ZrPt2NiSi4 in Pm (uniaxial strain ∥ [001]: -2.4%) was studied in PET-OMat-S (machine-learned potential), where its E_strained − E_unstrained equals 1.915 meV/atom and its uniaxial stress (tension positive) equals -1.649 GPa.